DFT results

Within LAK, L12 Pt₃Sn (space group Pm3̄m, No. 221) is found to have a density of states within about 0.2 eV of the Fermi energy of 0.289 states/eV per atom and a mean Fermi speed of 3.031 10⁵ m/s.